{"formula": "α-cristobalite SiO2(101) with 4.9 single silanols per nm²", "case": "O atom (in C4H10GaO3; bonded to 2 O) of the adsorbed product of the step O-GaEt2* + O3 → O-GaEt(OOOEt)* (earlier: GaEt3 binds at O-H and loses Et as C2H6), coverage 0.61 per nm²", "xc": "PBEsol ΔSCF on r²SCAN+rVV10 geometries", "remark": "its lab check passed, but had no case like this; the product may have lower forms; less sure, as electrons probably drifted into a level that the hole pulls down", "O 1s BE (vs. E_vac of the adsorbate-free surface, one-point calibration to experiment) [eV]": 539.94, "O 1s CLS relative to the substrate component [eV]": 2.00}
{"formula": "amorphous phase of In-Ga-Zn-O with 2:1:2 cation stoichiometry", "case": "Zn atom (bonded to 4 O; to 5 O without the defect; 3.62 Å from the defect) at an O vacancy (charge +2; the missing O was bonded to 2 In and 1 Zn; nearest metals In at 1.7 Å, In at 2.4 Å, Zn at 2.8 Å, Ga at 3.1 Å and Zn at 3.5 Å)", "xc": "LAK on r²SCAN geometries", "remark": "such values missed their lab check; a learned potential made the glass", "nuclear quadrupole coupling constant C_Q of ⁶⁷Zn [MHz]": -21.7}
{"formula": "wurtzite GaN", "case": "Sn_{Ga}-v_{Ga}, charge 0, spin 1, about Cs symmetry, nucleus: N with 2 Ga at 1.88 Å and 1 Sn at 1.98 Å, 3.39 Å from the atom with the most spin", "xc": "r²SCAN on HSE06 geometries", "C_Q(¹⁴N) [MHz]": -2.33, "Voronoi atomic spin population ρ [electrons]": 0.046}
{"formula": "sub-stoichiometric tetragonal ZrO2 (P42/nmc) with 3.12% uncompensated vacancies on O sites", "case": "clamped to the polar phase's (111) plane at -2% biaxial strain, in its own lowest orientation, Zr32O62 cell", "xc": "LDA", "remark": "the same calculation in r2SCAN+rVV10 missed its lab check", "total energy relative to the ferroelectric orthorhombic (Pca2_1) film [meV per formula unit]": -14.8}
{"formula": "wurtzite AlN with Mg on 8.33% of the cation sites and Hf on 8.33% of the cation sites", "case": "(0001) film at +2% biaxial strain, one quasi-random Al40Mg4Hf4N48 cell, lowest unconstrained path found for polarization reversal in 48 formula units", "xc": "r²SCAN+rVV10", "remark": "not checked against measurements", "energy barrier for polarization reversal [meV per formula unit]": 71.0}
{"formula": "diffusion of the pair of substitutional B and a vacancy on Si sites along the (114)[1-10] symmetric tilt grain boundary in C11b MoSi2", "xc": "PBEsol", "remark": "not checked against measurements", "energy barrier to migration along [1-10] [eV]": 1.43, "energy barrier to migration along [22-1] [eV]": 2.72, "lowest activation energy for migration along the boundary minus that in the bulk [eV]": 0.82, "migration barrier in the easiest direction minus the bulk's, plus the segregation energy [eV]": -2.58}
{"formula": "the gas-phase oxidative addition IrH(CO)3 + CH4 → IrH2(CH3)(CO)3", "xc": "transition-state theory with Eckart tunneling on ωB97M-V//ωB97X-D3(BJ)", "remark": "this method missed its lab check on rates; may be far slower at low pressure", "common logarithm of the high-pressure limiting rate coefficient in cm³ molecule⁻¹ s⁻¹ at 100 °C": -25.8, "common logarithm of the high-pressure limiting rate coefficient in cm³ molecule⁻¹ s⁻¹ at 200 °C": -23.1, "common logarithm of the high-pressure limiting rate coefficient in cm³ molecule⁻¹ s⁻¹ at 300 °C": -21.3, "common logarithm of the high-pressure limiting rate coefficient in cm³ molecule⁻¹ s⁻¹ at 400 °C": -20.0}
{"formula": "t-HfO2 (space group P42/nmc) co-doped with 3.12% La and 3.12% Y on cation sites plus 1.56% compensating V_O per O site", "case": "stress-free, one quasi-random Hf30LaYO63 cell", "xc": "HSE06 on r²SCAN+rVV10 geometries", "remark": "the same calculation in r2SCAN+rVV10 missed its lab check; the tetragonal cell is distorted, and is tetragonal only on average", "energy referenced to the polar Pca21 structure [meV per formula unit]": 17.8}
{"formula": "bare Rh(111) surface", "case": "ordered monolayer of the phosphonic acid C11H26NO3P (R-PO(OH)2 → RPO3H* + ½ H2, R = 11-aminoundecyl), 4.6 molecules per nm², 2 per cell", "xc": "BEEF-vdW on rev-vdW-DF2 geometries", "remark": "this kind of calculation missed its lab check; such changes were mostly too negative", "coating-induced work function change [eV]": -1.40}
{"formula": "zinc blende InP", "case": "S_{P}-v_{In}, charge 0, spin 1, about Cs symmetry, nucleus: In with 4 P at 2.54 to 2.57 Å, 2.56 Å from the atom with the most spin, mean of 2 alike", "xc": "r²SCAN on HSE06 geometries", "remark": "the ground state is unsure; the isotropic part lacks core polarization; in a test radical the isotropic part was over 25% off the all-electron value", "A_iso(¹¹⁵In) [MHz]": -46.2, "¹¹⁵In anisotropic HF coupling A_aniso (A∥ = A_iso + 2A_aniso) [MHz]": -0.93}
{"formula": "MFM capacitor at V = 0 (film: Pca21 Hf0.5Zr0.5O2 (001), both electrodes: Ti (0001))", "case": "8 cation planes thick, ordered alloy, hcp Ti strained to fit the film, abrupt single-domain model, polarization counted from cubic fluorite", "xc": "PBEsol on r²SCAN+rVV10 geometries", "remark": "the same calculation in r2SCAN+rVV10 missed its lab check; includes any change in the interface's bonding", "change in electron Schottky barrier height on polarization reversal (P away from minus toward the electrode) [eV]": 0.47}
{"formula": "amorphous phase of In-Ga-Zn-O with 4:1:1 cation stoichiometry", "case": "In atom (with a share of the trapped electrons; neighbours O at 2.11, 2.18 and 2.20 Å; nearest metal In at 2.77 Å; 2.84 Å from the defect) at interstitial H (charge -1; as a hydroxyl; nearest metals Ga at 2.5 Å, Ga at 2.5 Å, In at 2.6 Å, In at 2.7 Å and In at 2.8 Å)", "xc": "HSE06 ΔSCF on r²SCAN geometries", "remark": "not checked against measurements; a learned potential made the glass; the structure isn't a minimum in HSE06; metals trap two of the electrons, and in HSE06 such forms are almost never as stable as charge +1; without the cell's charged background, about 0.2 eV higher per unit of positive charge", "In 3d XPS binding energy shift vs. the mean over In atoms in the defect-free film [eV]": 0.15}